DFT results

According to r2SCAN+rVV10, CsAu9Ga16 (P4/mmm) has a spin polarisation of the current, negative for the minority spin of 0.00 %, a root-mean-square Fermi velocity of 7.81 10⁵ m/s, a lowest plasma frequency of any direction of 1.90 eV, a resistivity times mean free path of 16.5 10⁻¹⁶ Ω m², a resistivity times mean free path, along the best axis of 11.8 10⁻¹⁶ Ω m² and a resistivity times mean free path, along the worst axis of 83.6 10⁻¹⁶ Ω m².
At the Meep, on r2SCAN+rVV10 with the gap of HSE06 level, I2Mg2Te3Zn2 (I-4m2, no. 119) shows a wire-grid extinction ratio at 193 nm of 27.0 dB and a wire-grid transmittance at 193 nm of 28 %.
At the AMSET without the carriers' screening of phonons (r2SCAN's bands fitted to HSE06's, with spin-orbit coupling) level, AsAu2SbTe2 (Cc, no. 9) (temperature: 600, bands: hse06, carriers: holes, doping: 19) shows a rate at which polar phonons scatter holes in the pure crystal at 600 K of 13.9 per ps and a Seebeck coefficient with 10¹⁹ holes per cm³ at 600 K by AMSET of 404 μV/K.
According to r2SCAN, at 0 K, by one route, GaLiO6Ti2 (R3, no. 146) has a spontaneous polarisation of 106.8 μC/cm².
According to r2SCAN+U, HfO9V3 (Cc, no. 9) has a bulk modulus of 37 GPa.
At the DFT (PBEsol) level, OsB (P-6m2) shows a magnetic moment of 0.0 μB/atom.
At the r2SCAN+rVV10 level, Y2Bi12O14(TeO3)4Te2S (Fmm2) shows a shear modulus of 32 GPa and a Young's modulus of 79 GPa.
According to r2SCAN+rVV10, AgIn2NaSe4 (P2/c, no. 13) has a volume of 23 Å³/atom.